compound  space group  functional  remark  net magnetic moment [μB per atom]
Co2BeSi  Fm-3m  r²SCAN  -  0.00
W2SiO6  R3m  r²SCAN  -  0.00
PtTiTe4  P2/m  r²SCAN  the magnetic order is undecided  0.02
PtSr₅C₂S₂  Pmmm  r²SCAN  -  0.00
CuAgCaCl₄  P2₁  r²SCAN  -  0.00
Cs2MnCl7  I4/mmm  HSE06  the magnetic order is undecided  0.00
GaLaCa₃Sb₄  Cmc2₁  r²SCAN  -  0.00
Ti₅Si₂O  Pnma  r²SCAN  the magnetic order is undecided  0.00
LiBiPo2  R-3m  r2SCAN+rVV10  -  0.00
NiNbTa₂P₂S₂  R3m  PBEsol  -  0.00
Zn₂TeSe  Pna2₁  r2SCAN+rVV10  -  0.00
α-SnO  P4/nmm  r2SCAN+U+rVV10  -  0.00
AgCu  Pm3̄m  r²SCAN  -  0.00
Y₅C₃P  R3  r²SCAN  -  0.00
chalcopyrite BeSiAs₂  -  r2SCAN+rVV10  -  0.00
Be₄BaO₅  C2  r²SCAN  -  0.00
Hf₃O₇  P2₁/m  r2SCAN+rVV10  -  0.00
Os₂Si  Pbam  r²SCAN  -  0.00
MoY₃N₅  Pnma  HSE06  -  0.00
Bi₂Ni₄S  P2₁  r2SCAN+rVV10  -  0.00
HgPt  P6₃/mmc  r²SCAN  -  0.00
HfCrAs  Pnma  PBEsol  -  0.00
AlSi₂C₂N  P6₃mc  r²SCAN  -  0.00
PtSi₂P₄  P3  r2SCAN+rVV10  -  0.00
CoNiMgCuSe₄  P6₃/mmc  r2SCAN+rVV10  -  0.00
GaCl₃  R3̄c  r²SCAN  -  0.00
TiAl₂S₄  Pnma  HSE06+D3  -  0.00
ZrHfNi₂S₆  P312  r²SCAN  -  0.00
CsPO₃  Pnma  r2SCAN0  -  0.00
Mo₄Nb₄Sr₃Na₂K₃O₂₄  P4/mmm  r²SCAN  -  0.01
ReMoO₆  Pn3̄  r2SCAN+U  -  0.00
VLiN  F4̄3m  r²SCAN  the magnetic order is undecided  0.64